r2SCAN predicts that orthorhombic KNOF2(210) surface (Pnma) (top layer F, then N) has an outward displacement of the outermost F atoms relative to the slab centre of -0.14 angstrom.

r2SCAN predicts that trigonal Rb2NbF6(0001) surface (P-3m1) (top layer Rb, then 3 F) has an outward displacement of the outermost Rb atoms relative to the slab centre of -0.16 angstrom.

r2SCAN predicts that the (11-20) surface of Mg2Pd3Cu (P-3m1) (ending in Mg2Pd3Cu over Mg2Pd3Cu) has an outward displacement of the outermost Pd atoms relative to the slab centre of -0.12 angstrom, an outward displacement of the outermost Cu atoms relative to the slab centre of -0.08 angstrom and an outward displacement of the outermost Mg atoms relative to the slab centre of 0.15 angstrom.

r2SCAN predicts that hexagonal YNb3S6(10-11) surface (P63/mcm) (top layer half a plane of Nb, then S, S, Nb, S and Y) has an outward displacement of the outermost Nb atoms relative to the slab centre of -0.38 angstrom.

r2SCAN gives monoclinic lead sesquioxide(10-1) surface (P21/c) (top layer O, then O and O) an outward displacement of the outermost O atoms relative to the slab centre of -0.35 angstrom.

r2SCAN gives tetragonal ZrNi4As2(100) surface (P42/mnm) (top layer As, then Ni) an outward displacement of the outermost As atoms relative to the slab centre of 0.03 angstrom.

r2SCAN+U gives the (11-1) surface of Cs2NaMnF6 (C2/m) (ending in Cs over F) an outward displacement of the outermost Cs atoms relative to the slab centre of -0.23 angstrom.

r2SCAN gives orthorhombic La2SnO5(001) surface (Pnma) (top layer O, then O and Sn) an outward displacement of the outermost O atoms relative to the slab centre of -0.21 angstrom.